With evGW0@r2SCAN, we obtain for Ga4B3As7 (R3m, rhombohedral) a calculated lowest direct band-gap energy E_dir of 1.062 eV.

Calculations on davemaoite (calcium metasilicate) (Pm-3m, cubic) (-2.25% biaxial strain in the (001) plane) with WC yield a calculated lowest direct band-gap energy E_dir of 5.131 eV.

Calculations on Bi2S3O10 (C2/c, monoclinic) with HSE06 hybrid DFT yield a calculated lowest direct band-gap energy E_dir of 5.068 eV.

With HSE06@PBE, we obtain for BaPbSn2O6 (Amm2, orthorhombic) (-1% biaxial strain in the (001) plane) a calculated lowest direct band-gap energy E_dir of 2.913 eV.

Calculations on SrLa2HfO6 (R-3, rhombohedral) with evGW0@PBEsol yield a calculated lowest direct band-gap energy E_dir of 6.213 eV.

Calculations on hexagonal lanthanum oxide (P-3m1, trigonal) (+2% uniaxial strain along [11-20], other dimensions held) with DFT (PBEsol) yield a calculated lowest direct band-gap energy E_dir of 3.879 eV. As measured, La2O3 (C-form, Ia-3) has an optical gap of 5.6 eV (film, onset of strong absorption, UV absorption edge).

With revM06, we obtain for ordered Cs2Cd0.5Zn0.5Pb (C2/m, monoclinic) a calculated lowest direct band-gap energy E_dir of 1.527 eV.

With DFT (PBEsol), we obtain for LuScC3N6 (R3, rhombohedral) a calculated lowest direct band-gap energy E_dir of 3.187 eV.

With DFT-LDA, we obtain for Sc4N2Te3 (Pnma, orthorhombic) (+1.5% uniaxial strain along [100]) a calculated lowest direct band-gap energy E_dir of 0.892 eV.

Calculations on C20H24N4O10 (P-1, triclinic) with mTASK yield a calculated lowest direct band-gap energy E_dir of 2.110 eV.

Calculations on ordered Ga0.375Al0.625P0.125As0.875 (Pm, monoclinic) (on the lattice of In3Al5PAs7) with r2SCAN meta-GGA yield a calculated lowest direct band-gap energy E_dir of 1.133 eV.

With HSE06 hybrid DFT, we obtain for In5AlP5As (P3m1, trigonal) (on the lattice of Ga5AlP5As) a calculated lowest direct band-gap energy E_dir of 1.919 eV.